Calculated properties

According to LAK on r2SCAN+rVV10 geometries, 2H-MoTe2 (P63/mmc) with N on 1% of the Te sites (2.6×10²⁰ cm⁻³) (bulk layered crystal, periodic array of neutral dopants, at the undoped r2SCAN+rVV10 lattice, no spin-orbit coupling) (remark: not checked against measurements; the valence band edge is ill-defined) has a calculated mean energy of the majority-spin impurity band in the gap (above the valence band edge) of 0.07 eV, a calculated bottom of the majority-spin impurity band in the gap (above the valence band edge) of 0.04 eV, a calculated top of the majority-spin impurity band in the gap (above the valence band edge) of 0.090 eV, a filling of the majority-spin impurity band in the gap of 99 %, a share on N of the majority-spin impurity band in the gap of 6 % and a share on N's neighbors of the majority-spin impurity band in the gap of 14 %.
According to LAK on r2SCAN geometries, In-doped ZnTe (F-43m, 6.25% of Zn sites substituted, 1.1×10²¹ cm⁻³) (periodic dopant array, charge state q = 0, cell fixed to the undoped r2SCAN+rVV10 lattice, no SOC) (remark: not checked against measurements; its carriers are neither clearly free nor bound) has a calculated mean energy of the majority-spin impurity band in the gap (above the valence band edge) of 1.76 eV, a calculated bottom of the majority-spin impurity band in the gap (above the valence band edge) of 1.44 eV, a calculated top of the majority-spin impurity band in the gap (above the valence band edge) of 1.84 eV, a filling of the majority-spin impurity band in the gap of 100 %, a share on In of the majority-spin impurity band in the gap of 32 % and a share on In's neighbors of the majority-spin impurity band in the gap of 50 %.
At the TASK on r2SCAN geometries level, cerium-doped α-Ga2O3 (R-3c), 6.25% Ga-site substitution, 2.6×10²¹ cm⁻³ (regularly spaced neutral dopants, constrained to the pristine r2SCAN cell, no SO coupling) (remark: not checked against measurements; dopant states pin the Fermi level, so the carrier count is an estimate; the valence band edge is ill-defined) shows a calculated mean energy of the majority-spin impurity band in the gap (above the valence band edge) of 0.22 eV, a calculated bottom of the majority-spin impurity band in the gap (above the valence band edge) of 0.03 eV, a calculated top of the majority-spin impurity band in the gap (above the valence band edge) of 0.33 eV, a filling of the majority-spin impurity band in the gap of 100 %, a share on Ce of the majority-spin impurity band in the gap of 7 % and a share on Ce's neighbors of the majority-spin impurity band in the gap of 47 %.
According to TASK on r2SCAN geometries, AlN (P63mc) with Sn on 2.78% of the Al sites (1.3×10²¹ cm⁻³) (periodic array of neutral dopants, at the undoped r2SCAN lattice, no spin-orbit coupling) (remark: not checked against measurements) has a calculated mean energy of the majority-spin impurity band in the gap (above the valence band edge) of 3.97 eV, a calculated bottom of the majority-spin impurity band in the gap (above the valence band edge) of 3.81 eV, a calculated top of the majority-spin impurity band in the gap (above the valence band edge) of 4.04 eV, a filling of the majority-spin impurity band in the gap of 100 %, a share on Sn of the majority-spin impurity band in the gap of 31 % and a share on Sn's neighbors of the majority-spin impurity band in the gap of 55 %.
At the TASK on r2SCAN geometries level, ZnO (space group P6_3mc) doped with 5.9×10²⁰ cm⁻³ of Tl replacing 1.39% of the Zn atoms (regularly spaced neutral dopants, constrained to the pristine r2SCAN cell, no SO coupling) (remark: not checked against measurements; its carriers are neither clearly free nor bound) shows a calculated mean energy of the majority-spin impurity band in the gap (above the valence band edge) of 1.58 eV, a calculated bottom of the majority-spin impurity band in the gap (above the valence band edge) of 1.36 eV, a calculated top of the majority-spin impurity band in the gap (above the valence band edge) of 1.64 eV, a filling of the majority-spin impurity band in the gap of 99 %, a share on Tl of the majority-spin impurity band in the gap of 33 % and a share on Tl's neighbors of the majority-spin impurity band in the gap of 45 %.
According to TASK on r2SCAN+rVV10 geometries, Br-doped 2H-MoSe2 (P63/mmc) with 1% of Se sites substituted (3.2×10²⁰ cm⁻³) (bulk layered host at its undoped r2SCAN+rVV10 lattice constants, regularly spaced neutral dopants, without spin-orbit effects) (remark: not checked against measurements; its carriers are neither clearly free nor bound) has a calculated mean energy of the majority-spin impurity band in the gap (above the valence band edge) of 1.15 eV, a calculated bottom of the majority-spin impurity band in the gap (above the valence band edge) of 1.08 eV, a calculated top of the majority-spin impurity band in the gap (above the valence band edge) of 1.20 eV, a filling of the majority-spin impurity band in the gap of 48 %, a share on Br of the majority-spin impurity band in the gap of 6 % and a share on Br's neighbors of the majority-spin impurity band in the gap of 54 %.
According to LAK on r2SCAN geometries, In-doped ZnTe (F-43m, 5.6×10²⁰ cm⁻³, 3.12% of Zn sites substituted) (periodic dopant array, charge state q = 0, cell fixed to the undoped r2SCAN+rVV10 lattice, no SOC) (remark: not checked against measurements) has a calculated mean energy of the majority-spin impurity band in the gap (above the valence band edge) of 1.79 eV, a calculated bottom of the majority-spin impurity band in the gap (above the valence band edge) of 1.49 eV, a calculated top of the majority-spin impurity band in the gap (above the valence band edge) of 1.87 eV, a filling of the majority-spin impurity band in the gap of 100 %, a share on In of the majority-spin impurity band in the gap of 32 % and a share on In's neighbors of the majority-spin impurity band in the gap of 50 %.
According to TASK on r2SCAN+rVV10 geometries, I-doped 2H-MoS2 (P63/mmc) with 2.08% of S sites substituted (7.7×10²⁰ cm⁻³) (bulk layered host at its undoped r2SCAN+rVV10 lattice constants, regularly spaced neutral dopants, without spin-orbit effects) (remark: not checked against measurements; its carriers are neither clearly free nor bound) has a calculated mean energy of the majority-spin impurity band in the gap (above the valence band edge) of 1.10 eV, a calculated bottom of the majority-spin impurity band in the gap (above the valence band edge) of 0.88 eV, a calculated top of the majority-spin impurity band in the gap (above the valence band edge) of 1.21 eV, a filling of the majority-spin impurity band in the gap of 46 %, a share on I of the majority-spin impurity band in the gap of 10 % and a share on I's neighbors of the majority-spin impurity band in the gap of 54 %.